Sb$_{3}$GaN$_{2}$As$_{2}$ in Amm2, cell parameters taken from In$_{3}$GaN$_{2}$As$_{2}$ by DFT-LDA => density of states N(E) averaged over approximately E$_{F}$ ± 0.2 eV 0.477 states/eV per atom
GaRuSc in Cmcm by r²SCAN => density of states N(E) averaged over approximately E$_{F}$ ± 0.2 eV 0.307 states/eV per atom, ħω_p (directional average) 2.134 eV, bulk resistivity × MFP, directional mean 44.21 10⁻¹⁶ Ω m²
NiTa$_{5}$ in C2/m by WC => density of states N(E) averaged over approximately E$_{F}$ ± 0.2 eV 0.901 states/eV per atom
Heusler GaRu$_{2}$Nb, cell parameters taken from NbRu$_{2}$Al by WC => density of states N(E) averaged over approximately E$_{F}$ ± 0.2 eV 0.072 states/eV per atom